Simulation summary

r²SCAN+rVV10//rev-vdW-DF2 gives the reaction Si2H6* + Cl* → SiH3SiH2* + HCl* on Si-terminated Mo3Si(110) precovered with 8.9 Cl per nm² (1.35 nm² cell) (remark: the same calculation in rev-vdW-DF2 missed its lab check on clean surfaces' barriers; the layer rearranges into a higher form than its reference, and a lower one may exist; the barrier may be too high, as the path starts above the reactants' lowest state; the surface itself rearranges) a reverse Ea relative to isolated adsorbed products of 1.36 eV.

RPBE//rev-vdW-DF2 predicts that NH* dissociation into H* and N* on Ir(211) with 9.1 preadsorbed NH per nm² (slab cell with a surface area of 1.09 nm²) (remark: the layer rearranges into a higher form than its reference, and a lower one may exist; the barrier may be too high, as the path starts above the reactants' lowest state) has a reverse Ea relative to isolated adsorbed products of 0.89 eV.